Simulation summary

CsRb2ReO4 [I-4] by evGW0@r2SCAN => calculated minimum direct energy gap 4.917 eV
Cd2SnSSe2 [P-3m1] by AM05 => min. optical phonon freq. at Γ (imag. as negative) 70.73 cm-1
Y3PSb2 [No. 164], (0001) plane strained biaxially by -0.75% by MGGAC => calculated energy gap 0.00 eV
Sr4Cu4TeSSe4 [No. 2] by TM => calculated energy gap 1.03 eV
Cd3Hg2ZnTe6 [No. 156], (0001) plane strained biaxially by +1.6% by hybrid DFT (HSE06) => a 4.658 Å, c-axis lattice parameter 22.38 Å, calculated density 6.198 g cm⁻³, mean distance to the closest neighbouring atom 2.815 Å, minimum first-shell coordination distance d_min of Te 2.676 Å, largest Te–ligand distance in the first coordination shell 2.852 Å
Zr3InN [No. 221], ε = -3% along [001], all other strain components zero by BEEF-vdW (remark: doubtful) => energy difference ΔE with respect to the unstrained lattice 6.783 meV atom⁻¹
Si2H2Cl4 [No. 14], P = 3 GPa by SevenNet-0+D3(BJ) (machine-learned potential) (remark: without LO-TO splitting) => maximum zone-center phonon frequency (no LO-TO splitting) 2120 cm-1
Ni3CuAl6 [No. 156] by hybrid DFT (HSE06) => DOS within ~0.2 eV of EF 0.181 states/eV per atom